First-principles data

Crystal; Symmetry; Functional; Reflectivity for light of wavelength 450 nm [%]; Reflectivity for light of wavelength 550 nm [%]; Reflectivity for light of wavelength 633 nm [%]; Reflectivity for light of wavelength 650 nm [%]
SrNb3Se6; No. 193; r2SCAN+rVV10; 37; 39; 35; 35
VAuGa; No. 129; DFT (r2SCAN); 55; 54; 53; 53
RbAg4Cl7; No. 71; r2SCAN+rVV10; 2; 3; 18; 22
Ni6Cu5Sb; No. 10; DFT (r2SCAN); 54; 59; 62; 63